ScCu2 (#191), at 3 GPa by PBEsol => softest optical mode frequency at q = 0 (negative if unstable) 107.6 cm-1
In3SbAs2 (#156) by PET-OMAD-S (machine-learned potential) => softest optical mode frequency at q = 0 (negative if unstable) 31.64 cm-1
GaInSb2 (#156) by PBEsol => softest optical mode frequency at q = 0 (negative if unstable) 30.56 cm-1
TiW5N6 (#162) by PBE => softest optical mode frequency at q = 0 (negative if unstable) 104.0 cm-1
BSbO4 (I-4) by PBEsol => softest optical mode frequency at q = 0 (negative if unstable) 169.2 cm-1, ε_∞ (isotropic average) 3.521, orientationally averaged refractive index in the long-wavelength limit 1.876, refractive index difference n_e − n_o 0.043
YSc4N5 (R-3m) by PET-OMat-S (machine-learned potential) => softest optical mode frequency at q = 0 (negative if unstable) 109.3 cm-1
MgCd2HgTe4 (#6) by SevenNet-0+D3(BJ) (machine-learned potential) => softest optical mode frequency at q = 0 (negative if unstable) 20.59 cm-1
LiAu2SbI6 (#83) by SevenNet-l3i5+D3(BJ) (machine-learned potential) (remark: doubtful: it relaxed to a cell whose proportions differ from the given one's by over 8%) => softest optical mode frequency at q = 0 (negative if unstable) -60.31 cm-1
ZrTaSe2Te2 (#10) by PBEsol => softest optical mode frequency at q = 0 (negative if unstable) 81.88 cm-1
NaMoSe3 (#221) by PET-MAD-S 1.6 (machine-learned potential) => softest optical mode frequency at q = 0 (negative if unstable) -140.2 cm-1
calcium ruthenium trioxide (#140) by MACE-MPA-0 (machine-learned potential) => softest optical mode frequency at q = 0 (negative if unstable) -152.5 cm-1
HfTi2TaN4 (#10) by PET-OMat-S (machine-learned potential) => softest optical mode frequency at q = 0 (negative if unstable) 41.10 cm-1
MnFe2PdNi8 (Pmmm) by MACE-MPA-0 (machine-learned potential) => softest optical mode frequency at q = 0 (negative if unstable) 103.1 cm-1
CdZnHg2Te4 (#111), uniaxial [001] strain of +2% by LDA => softest optical mode frequency at q = 0 (negative if unstable) 21.32 cm-1
GeSSe (#156), -0.8% biaxial strain parallel to (0001) by PBE+D3 => softest optical mode frequency at q = 0 (negative if unstable) 126.9 cm-1
strontium acetylide-I, uniaxial [110] strain of -3% by PBEsol+D4 => softest optical mode frequency at q = 0 (negative if unstable) 187.0 cm-1
MgLa3 (#221) by MACE-MPA-0 (machine-learned potential) => softest optical mode frequency at q = 0 (negative if unstable) 31.78 cm-1
TiMo3N4 (C2/m) by PET-OMAD-S (machine-learned potential) => softest optical mode frequency at q = 0 (negative if unstable) 172.4 cm-1
Ga5AlP3As3 (#25) by PBEsol => softest optical mode frequency at q = 0 (negative if unstable) 58.32 cm-1
Mg2GeZn2O5 (#160) by MACE-MPA-0 (machine-learned potential) => softest optical mode frequency at q = 0 (negative if unstable) -39.55 cm-1
CdZrN2 (#166) by PBE => softest optical mode frequency at q = 0 (negative if unstable) 66.16 cm-1
AuGaSSe, isolated sheet by PET-OMat-S (machine-learned potential) => softest optical mode frequency at q = 0 (negative if unstable) 12.93 cm-1
Ir2GeSi (P21) by PET-OMat-S (machine-learned potential) => softest optical mode frequency at q = 0 (negative if unstable) 84.57 cm-1
RbBa2PCl2 (#187), in the unit cell of CsBa2PCl2 by PBE => softest optical mode frequency at q = 0 (negative if unstable) 25.51 cm-1